Simulation summary

According to GGA-PBEsol, a substitutional aluminum impurity at the nickel site (AlNi) in tetragonal MnFe₂Ni (P4mm, no. 99) (1-in-9 replacement) (remark: doubtful: the cells may be in different spin or electronic states, so their differences needn't come from the stated change) has a substitution energy of -0.3 eV.
According to r2SCAN+SOC, a substitutional silicon impurity at the gallium site (SiGa) in tetragonal ordered GaAs₀.₇₅Sb₀.₂₅ (I4̄2m, no. 121) (1-in-20 replacement) (remark: doubtful: it includes the strain energy of another functional's geometry) has a substitution energy of 1.6 eV.
At the r2SCAN+SOC level, Ga substituting for Zn (9-fold site) in LaRh2Zn5 (Immm) (1 in 20) (remark: doubtful: it includes the strain energy of another functional's geometry) shows a substitution energy of -0.4 eV.
At the HSE06 hybrid DFT level, a substitutional scandium impurity at the zirconium site (ScZr) in C15 ZrMo₂ (Fd3̄m, no. 227) (1-in-8 replacement) (remark: doubtful: it includes the strain energy of another functional's geometry) shows a substitution energy of 0.5 eV.
At the r2SCAN+D4 level, a substitutional carbon impurity at the nitrogen site (CN) in orthorhombic InGaNAs (Pmc2₁, no. 26) (1-in-8 replacement) shows a substitution energy of 2.4 eV.
According to MACE-MPA-0 (machine-learned potential), a substitutional indium impurity at the aluminum site (InAl) (next to 4 Co and 4 Fe) in tetragonal Fe₃CoAl₄ (P4/mmm, no. 123) (1-in-16 replacement) has a substitution energy of 2.0 eV.
According to r2SCAN+rVV10, a substitutional vanadium impurity at the molybdenum site in a sheet of ordered W₀.₅Mo₀.₅S₂ (1-in-6 replacement) has a substitution energy of 0.2 eV.
At the vdW-DF level, Ni substituting for Al in chalcopyrite CuAlS2 (I-42d) (1 in 8) (remark: doubtful: it includes the strain energy of another functional's geometry) shows a substitution energy of 2.7 eV.